First-principles data

crystal, space group, theory, net magnetic moment [μB per atom]
HgLu2S2F4, P-3m1, r²SCAN+rVV10, 0.00
BiGeTaO6, P-1, r²SCAN+rVV10, 0.00
NiTlCs2F6, R-3m, r²SCAN+U, 0.00
IrBi2, P21/c, DFT (PBE), 0.00
FeMn3B4, Imm2, DFT (PBE), 0.85
FeMg3Ge2, Cmmm, DFT (PBE), 0.00
IrF3, R-3c, DFT (PBE), 0.00
Be4CdS5, I-4, DFT (PBE), 0.00
CuLuBaTe3, Cmcm, r²SCAN+rVV10, 0.00
MoFe4Ba3O12, R3, r²SCAN+U, 0.00
Ga2InTh2, P4/mbm, DFT (r2SCAN), 0.00
MnBa2TeO6, Fm-3m, r²SCAN+U, 0.00